DFT results

We ran r2SCAN+rVV10 on the reaction Sc(SCH3)3* → Sc vacancy + Sc(SCH3)3(g) at a top Sc atom (originally bonded to 5 F) on (100) ScF3 at the fivefold site (surface unit cell of 1.62 nm²) (remark: not checked against measurements; a state may be metastable; includes a rearrangement of the surface; the vacancy's form may be peculiar to r2SCAN+rVV10) and found that its desorption energy of the etch product is 5.93 eV.
We ran ωB97M-V//r2SCAN+rVV10 on the reaction Zn(OCH3)2* → Zn(OCH3)2(g) at the added Zn atom (originally bonded to 5 F) on ZnF2(110) slab with one more ZnF2 unit (surface unit cell of 1.65 nm²) (remark: not checked against measurements) and found that its desorption energy of the etch product is 2.98 eV.
When the reaction Cu(CO)* + Cl* → Cu vacancy + CuCl(CO)(g) at a top Cu atom (originally bonded to 3 Cl) on CuCl(110) slab (surface unit cell of 1.60 nm²) is calculated with r2SCAN+rVV10 (remark: not checked against measurements; the whole slab distorted, so it may not be the real surface), the desorption energy of the etch product is 1.79 eV.
We ran RPBE//r2SCAN+rVV10 on the reaction CoCl2(py)2* + 2 H* (on O) → Co vacancy holding 2 H + CoCl2(py)2(g) (py = pyridine) at a top Co atom (originally bonded to 5 O) on clean CoO(100) (surface unit cell of 1.42 nm²) (remark: not checked against measurements; a state may be metastable; a structure isn't fully relaxed) and found that its desorption energy of the etch product is -0.47 eV.
When the reaction ZrI3* + F* → Zr vacancy + ZrFI3(g) at a top Zr atom (originally bonded to 6 F) on amorphous ZrF4 (surface unit cell of 1.39 nm²) is calculated with rev-vdW-DF2//r2SCAN+rVV10 (remark: not checked against measurements; one site of one small amorphous model), the desorption energy of the etch product is 1.18 eV.
We ran HSE06-D3(BJ)//r2SCAN+rVV10 on the reaction Hf(py)* + 4 F* → Hf vacancy + HfF4(py)(g) (py = pyridine) at a top Hf atom (originally bonded to 6 F) on amorphous HfOF2 (surface unit cell of 1.39 nm²) (remark: not checked against measurements; a state may be metastable; one site of one small amorphous model) and found that its desorption energy of the etch product is 2.77 eV.
When the reaction Ga(CF3COO)3* → Ga vacancy + Ga(CF3COO)3(g) at a top Ga atom (originally bonded to 5 F) on (01-12) GaF3 at the fivefold site (surface unit cell of 2.01 nm²) is calculated with HSE06-D3(BJ)//r2SCAN+rVV10 (remark: not checked against measurements; a state may be metastable), the desorption energy of the etch product is 3.83 eV.
We ran r2SCAN+rVV10 on the reaction Co(en)* + 2 Cl* → CoCl2(en)(g) (en = ethylenediamine) at the added Co atom (originally bonded to 4 Cl) on CoCl2(10-14) slab with one more CoCl2 unit (surface unit cell of 1.49 nm²) (remark: not checked against measurements) and found that its desorption energy of the etch product is 1.70 eV.
When the reaction HfCl* + 3 F* → Hf vacancy + HfF3Cl(g) at a top Hf atom (originally bonded to 6 F; already out on the surface, 6.3 Å from its lattice site) on F-terminated m-HfO2(-111) (18.3 F nm⁻²) (restructured surface, 1.31 nm² supercell) is calculated with ωB97M-V//r2SCAN+rVV10 (remark: not checked against measurements; the surface has many rebuilt forms, and lower ones may exist; the surface is metastable, as it has a lower form), the desorption energy of the etch product is 2.57 eV.
We ran HSE06-D3(BJ)//r2SCAN+rVV10 on the reaction ZrH4* → Zr vacancy + ZrH4(g) at a top Zr atom (originally bonded to 6 F) on β-ZrF4(-111) (1.80 nm² cell) (remark: not checked against measurements) and found that its desorption energy of the etch product is 4.46 eV.
When the reaction La(OCH3)2* + Cl* → La vacancy + LaCl(OCH3)2(g) at a top La atom (originally bonded to 8 Cl) on LaCl3(10-10) slab (surface unit cell of 1.96 nm²) is calculated with r2SCAN+rVV10 (remark: not checked against measurements), the desorption energy of the etch product is 5.01 eV.
When the reaction In(en)* + 3 F* → In vacancy + InF3(en)(g) (en = ethylenediamine) at a top In atom (originally bonded to 3 O and 3 F) on fluorinated bixbyite In2O3(111), with 3.4 F per nm² (1.78 nm² cell) is calculated with HSE06-D3(BJ)//r2SCAN+rVV10 (remark: not checked against measurements), the desorption energy of the etch product is 5.64 eV.